Calculated properties

formula; space group; case; method; result
AlCa3Na3P4; P63mc; neutral vacancy on the calcium sublattice, 44-atom cell, from the pure elements; r2SCAN; energy of formation 4.65 eV
In4Mg5Pd4; I4/m; -; vdW-DF2; density of electronic states g(E) within roughly 0.4 eV on either side of the Fermi level 0.310 states/eV per atom